Calculated properties

Within r²SCAN, Li on Ga's site next to S on O's site in beta-Ga2O3 (space group C2/m) (charge +2, at a 6-fold site of Ga and a 4-fold site of O, C1 but nearly Cs symmetry, local vibrational mode: the 2nd highest of 2, an asymmetric O-S-O stretch) (remark: its lab check passed, but had no case like this) is found to have a vibrational isotope shift Δν in the harmonic approximation with the defect's S changed from ³²S to ³⁴S of -7.8 1/cm.
Cleavage on the (001) plane of tetragonal O1 Sn1 (space group P4/nmm, no. 129) (litharge-type, fracture between atomic planes spaced 2.48 Å, with Sn as the top layer of both halves) was studied in r2SCAN+rVV10, where its rigid-body separation energy E_sep at a crack opening of 0.15 Å equals 0.008 J/m², its rigid-body separation energy E_sep at a crack opening of 0.3 Å equals 0.028 J/m², its rigid-body separation energy E_sep at a crack opening of 0.45 Å equals 0.055 J/m², its rigid-body separation energy E_sep at a crack opening of 0.6 Å equals 0.085 J/m², its rigid-body separation energy E_sep at a crack opening of 0.8 Å equals 0.127 J/m² and its rigid-body separation energy E_sep at a crack opening of 1.05 Å equals 0.178 J/m².
Within r2SCAN+rVV10//rev-vdW-DF2, the reaction Ru(cymene)(chd)* → Ru(chd)* + cymene* on Ru(0001) precovered with 3.8 NH per nm² (1.59 nm² cell, chd: 1,3-cyclohexadiene, cymene: p-cymene) (remark: the same calculation in rev-vdW-DF2 missed its lab check on clean surfaces' barriers; the clean surface's value is doubtful; DFT didn't follow the whole path; the saddle is mainly another motion than the bond's breaking; it binds differently on the clean surface) is found to have a ΔEa,app (covered − clean), with gas-phase reference states of 0.86 eV.
Within ωB97M-V//r2SCAN+rVV10, B2H6 adsorbed on fluorinated bixbyite Y2O3(111), with 3.1 bridging F per nm² (coverage 0.52 per nm², reacted: 1 of its B on 1 O and 1 Y, 1 of its B on 1 Y, 2 of its H on 1 Y, rearranged, and in the adsorbate 1 B-H bond opened) (remark: not checked against measurements; other products may be lower) is found to have an adsorption energy of the reacted state relative to the gas-phase molecule (negative if exothermic) of -1.95 eV.
A Ga atom (bonded to 6 O; 3.87 Å from the defect) at interstitial H (charge -1; as H on metal; nearest metals Ga at 1.5 Å, In at 2.3 Å, Ga at 3.2 Å, In at 3.3 Å and Ga at 3.3 Å) in non-crystalline In-Ga oxide of metal composition In:Ga = 1:1 was studied in r²SCAN (remark: not checked against measurements; a learned potential made the glass; usually not the lowest form at this charge; without the cell's charged background, about 0.2 eV higher per unit of positive charge; with the core hole its sign may differ), where its initial-state Ga 1s core-level shift (CLS) from the mean Ga binding energy in the defect-free film equals -0.16 eV and its Ga 1s binding energy shift in the initial-state approximation, relative to the same atom without the defect equals -0.12 eV.
the gas-phase protolysis SiF2(CH3)(N(CH3)2) + HF → SiF3N(CH3)2 + CH4 was studied in PBE0-D3(BJ)//ωB97X-D3(BJ) (remark: the same calculation in ωB97M-V missed its lab check on activation energies), where its enthalpy of the singlet transition state relative to the separated reactants at 298 K equals 120.8 kJ mol⁻¹.
Interstitial F at the P core of the 90° Shockley partial in cubic In1 P1 (space group F-43m, no. 216) (Burgers vector 1/6⟨112⟩, line along ⟨110⟩, glide plane (111), core structure: glide set, with the double-period reconstruction, one defect per 16.7 Å of line) was studied in r²SCAN (remark: this method missed its lab check in Si; includes the potential of a charged line, which depends on the cell), where its segregation energy to the dislocation with EF at VBM + 0.49 eV, sign chosen so that positive means attraction equals 0.81 eV and its segregation energy to the dislocation with EF at VBM + 1.03 eV, sign chosen so that positive means attraction equals 0.81 eV.
An F atom (bonded to C; F-C 1.33 Å) of intact adsorbed octafluorocyclobutane on AlN(10-10) (clean surface) (at a coverage of 1.08/nm²) was studied in r2SCAN ΔSCF on r2SCAN+rVV10 geometries (remark: not checked against measurements), where its initial-state component of the F 1s binding energy shift with respect to F bound to C in gaseous C4F8 equals 1.03 eV.
Within PBE0-D3(BJ), the gas-phase reaction La(OMe)3 + H2O → La(OH)(OMe)2 + MeOH (remark: not checked against measurements) is found to have a ΔS(298 K, 1 bar) for the reaction of 21 J/(mol K).
Within r2SCAN on HSE06 geometries, Mn_La in hexagonal La2O3 (space group P-3m1, no. 164) (charge -1, spin 5/2, about C3v symmetry, nucleus: O with 1 Mn at 2.08 Å and 3 La at 2.41 to 2.48 Å, 2.08 Å from the atom with the most spin, mean of 3 alike) is found to have a CQ(¹⁷O) of -1.63 MHz and a spin density integrated over the atom's Voronoi cell of 0.074 electrons.
the homogeneous gas reaction of RuCl2(CO)2 with N2O yielding RuOCl2(CO)2 and N2 by transfer of an oxygen atom was studied in PBE0-D3(BJ)//ωB97X-D3(BJ) (remark: the same calculation in ωB97M-V missed its lab check on activation energies; a far lower saddle may exist), where its enthalpy of the singlet transition state relative to the separated reactants at 298 K equals 106.6 kJ mol⁻¹.
one Re atom on free-standing monolayer 1H-MoTe2 with O in place of one Te of the upper face (where it lands from below) was studied in r2SCAN+rVV10 (remark: this method missed its lab check), where its atom height above the monolayer mid-plane equals -1.32 Å.
The reaction NH3(g) + H* → NH2* + H2(g) (exchange with a surface group; the two bonds swap partners) at a surface Si atom on (11-20) face of 4H-SiC terminated by hydrogen (simulation box cross-sectional area: 1.07 nm2) was studied in HSE06-D3(BJ)//r2SCAN+rVV10 with a CCSD(T) cluster correction (remark: not checked against measurements), where its activation energy Ea measured from the adsorbed state equals 2.47 eV, its E(TS) − E(separated reactants) equals 2.29 eV, its activation barrier for the reverse reaction, starting from the adsorbed products equals 2.75 eV and its overall barrier for reaction and desorption, taken as the largest uphill energy difference from any earlier to any later state equals 2.47 eV.
the gas-phase oxidative addition Ru(cymene) + CH3OH → RuH(cymene)(CH3O) (cymene: p-cymene) was studied in transition-state theory with Eckart tunneling on r2SCAN-D4//ωB97X-D3(BJ) (ωB97X-V for some structures) (remark: the same calculation in ωB97M-V missed its lab check on rates; needs a change of spin, so may be far slower; another path, which needs no crossing of spins, may set the rate; may be far slower at low pressure), where its log10(k∞/cm³ molecule⁻¹ s⁻¹) at 100 °C on the singlet surface equals -10.7, its log10(k∞/cm³ molecule⁻¹ s⁻¹) at 200 °C on the singlet surface equals -11.8, its log10(k∞/cm³ molecule⁻¹ s⁻¹) at 300 °C on the singlet surface equals -12.5 and its log10(k∞/cm³ molecule⁻¹ s⁻¹) at 400 °C on the singlet surface equals -13.0.
the gas-phase reaction [AlH2Me]2 → 2 AlH2Me was studied in a collision-limit estimate on PBE0-D3(BJ) (remark: not checked against measurements), where its log₁₀ of the upper-bound high-pressure-limit rate coefficient in s⁻¹ at 200 °C equals 1.8, its log₁₀ of the upper-bound high-pressure-limit rate coefficient in s⁻¹ at 300 °C equals 4.8 and its log₁₀ of the upper-bound high-pressure-limit rate coefficient in s⁻¹ at 400 °C equals 6.8.
Mn_Ga in As1 Ga1 (charge -1, spin 5/2, about Td symmetry, nucleus: As with 4 Ga at 2.45 to 2.46 Å, 10.13 Å from the atom with the most spin, mean of 12 alike) was studied in PBEsol on HSE06 geometries (remark: the isotropic part lacks core polarization; in a test radical the isotropic part was over 25% off the all-electron value), where its A_iso(⁷⁵As) equals 1.62 MHz and its b(⁷⁵As) (anisotropic hf term, A∥ = a + 2b) equals 0.13 MHz.
Within r2SCAN ΔSCF on r2SCAN+rVV10 geometries, a Cl atom (bonded to Mo) of intact adsorbed MoCl5 on bare (111)-oriented aluminum surface (at a coverage of 0.91/nm²) (remark: its lab check passed, but had no case like this; may be in another magnetic state; a charge-transfer final state, so the main line may lie higher) is found to have a Cl 2p3/2 binding energy (referenced to the Fermi level, calibrated to one measured line) of 196.07 eV.
bilayer GaSe (parallel, AbbA BccB → AbbA CaaC sliding) (in-plane lattice strained +4% along both axes, site letters run upward, cations lowercase and anions uppercase) was studied in LDA (remark: not checked against measurements), where its γDW (shear, Frenkel-Kontorova) equals 0.746 eV/nm, its energy per unit length of a tensile strain soliton (FK model) equals 1.147 eV/nm and its domain wall (DW) width (tensile type, Frenkel-Kontorova estimate) equals 5.43 nm.
An O atom (bonded to 2 Ga and 1 Zn at 1.83 to 2.18 Å) in non-crystalline Ga-Zn oxide of metal composition Ga:Zn = 1:1 (non-defective cell, melt-quench realization 4) was studied in r2SCAN with semicore states (remark: such values missed their lab check; a learned potential made the glass), where its ¹⁷O quadrupole coupling constant (C_Q) equals -5.80 MHz.
B on Si's site next to interstitial Li in α-quartz SiO2 (space group P3221) (charge -1, spin 1/2, about C1 symmetry, nucleus: O with 2 Si at 1.60 to 1.66 Å, 1.66 Å from the atom with the most spin) was studied in r2SCAN on HSE06 geometries (remark: this charge is never the stable one), where its CQ(¹⁷O) equals -5.25 MHz and its spin density integrated over the atom's Voronoi cell equals 0.015 electrons.
the elementary step Al(CH3)3(ads) + ZrCl4(ads) → Al(CH3)3Cl(ads) + ZrCl3(ads) on Al-terminated D0_23 ZrAl3(110) was studied in rev-vdW-DF2, where its r(Zr···Cl) of the scissile bond in the transition structure equals 4.41 Å, its d(Al–Cl) at the transition state for the incipient bond equals 2.51 Å, its magnitude of the imaginary frequency at the transition state in the rigid-slab approximation equals 26 1/cm, its net adsorbate charge at the transition state from Bader analysis equals -1.43 e and its E_ZPE(TS) − E_ZPE(IS) equals 0.00 eV.
Within transition-state theory on HSE06-D3(BJ)//r2SCAN+rVV10, the ligand transfer F* + AlCl(CH3)2 → Cl* + AlF(CH3)2, which hands Cl to the added Zr atom (originally bonded to 6 F; already with 1 Cl in place of as many F) on (100) surface of β-ZrF4 with one ZrF4 unit added (periodic surface cell, 1.54 nm² in area) (remark: r2SCAN+rVV10 missed its lab check on barriers; a lower path may exist; the products lie above the transition state) is found to have a lg(r/s⁻¹) per free surface site at 350 °C, starting from the gas at a pressure of 1 Torr of 4.1, a base-10 logarithm of the forward rate constant in s⁻¹ at 150 °C, with the adsorbed state as the initial state of 1.9, a base-10 logarithm of the forward rate constant in s⁻¹ at 250 °C, with the adsorbed state as the initial state of 3.9 and a base-10 logarithm of the forward rate constant in s⁻¹ at 350 °C, with the adsorbed state as the initial state of 5.4.
Within r²SCAN, an In atom (with a share of the trapped electrons; neighbours O at 2.14, 2.19, 2.23, 2.27 and 2.44 Å; nearest metal Ga at 3.14 Å; 2.06 Å from the defect) at an O vacancy (charge 0; the missing O was bonded to 2 In and 2 Ga; nearest metals Ga at 1.6 Å, In at 2.1 Å, Ga at 2.2 Å, In at 2.4 Å and Ga at 3.4 Å) in non-crystalline In-Ga oxide of metal composition In:Ga = 2:1 (remark: a learned potential made the glass; the structure isn't a minimum in HSE06) is found to have a sphere-projected s population difference for the same atom (defective minus defect-free) of 0.05.
An O atom (neighbours Zn at 2.01 Å (which has 4 O), Zn at 2.02 Å (4 O), In at 2.09 Å (6 O), In at 2.57 Å (6 O)) in amorphous InGaZnO4 of low density (4.75 g/cm³) (defect-free, quenched sample 7, 1 eV broadening, energy scale calibrated to ZnO's measured peak) was studied in r2SCAN with a full core hole (remark: such values missed their lab check; a learned potential made the glass), where its O K-edge absorption threshold (taken at a cross-section of 0.25 Mb) equals 531.42 eV, its normalized first moment of the O K-edge XAS spectrum over 528–548 eV equals 538.06 eV, its oxygen K-edge absorption peak energy (1st of 2 peaks) equals 534.2 eV and its energy of the 2nd of 2 peaks in the O K-edge XANES equals 541.6 eV.